First-principles data

## AgAuCuMg₃Y₃ (P3, trigonal), Ag_Mg× center, simulation box of 27 atoms
HISS results
DOS within ~0.4 eV of E_F: 0.633 states/eV per atom

## Mo₂S₈TiW (P3m1, trigonal), v_S× center (site 7 of 8), simulation box of 36 atoms
HSE06+D3(BJ) results
DOS within ~0.4 eV of E_F: 0.102 states/eV per atom

## L12 GeNi₃
HSE results
remark: doubtful: the average over energy may be far from the value at the Fermi level itself, and can even change the other way
DOS within ~0.4 eV of E_F: 0.436 states/eV per atom

## CaIrLa₂ (R3m, rhombohedral), Sr_La center (site 1 of 2), substituted fraction x = 1/14
HSE results
DOS within ~0.4 eV of E_F: 0.759 states/eV per atom

## CaSi₆Sr₉ (C2/m, monoclinic), v_Sr× center (site 2 of 3), simulation box of 32 atoms
HSE results
DOS within ~0.4 eV of E_F: 0.456 states/eV per atom

## Cr₃MnTa₂ (Cmmm, orthorhombic)
GGA-PBEsol results
DOS within ~0.4 eV of E_F: 0.868 states/eV per atom
mixing enthalpy with respect to Cmmm Cr₅Mn and Cmmm Ta₅Mn: 51.84 meV atom⁻¹

## Ag₆Al₄Y (P-6m2, hexagonal)
rev-vdW-DF2 results
DOS within ~0.4 eV of E_F: 0.341 states/eV per atom

## Fe₃Mn₂Ni₃ (P4mm, tetragonal), Cu_Ni center (next to 4 Fe, 4 Mn and 4 Ni), substituted fraction x = 1/12
GGA-PBEsol results
remark: doubtful
DOS within ~0.4 eV of E_F: 1.033 states/eV per atom
DOS spin polarization near E_F: 33.96 %
net spin magnetisation per cell: 5.562 Bohr magnetons
largest local spin magnetic moment μ_spin: 2.822 Bohr magnetons

## As₂Sb₄Se₃Te (Cm, monoclinic)
vdW-DF2 results
DOS within ~0.4 eV of E_F: 0.119 states/eV per atom

## Sr8MgIn2 (Immm)
r²SCAN results
DOS within ~0.4 eV of E_F: 0.801 states/eV per atom

## Pd4In3 (R-3), Ag substituting for In, 1 in 12
HSE results
DOS within ~0.4 eV of E_F: 0.315 states/eV per atom

## Rh3CuGa4 (C2/m)
HSE results
DOS within ~0.4 eV of E_F: 0.209 states/eV per atom

## Ba₂NaO₉Ta₃ (P-3m1, trigonal), v_Ta× center (site 1 of 2), simulation box of 30 atoms
HSE results
DOS within ~0.4 eV of E_F: 0.330 states/eV per atom

## HfCoSi (Pnma)
DFT-LDA results
DOS within ~0.4 eV of E_F: 0.685 states/eV per atom

## InMgZr₂ (P4/mmm, tetragonal), Pb_Mg center, substituted fraction x = 1/8
r²SCAN results
DOS within ~0.4 eV of E_F: 0.757 states/eV per atom

## Mo2S2TeSe (Imm2)
r²SCAN results
DOS within ~0.4 eV of E_F: 0.557 states/eV per atom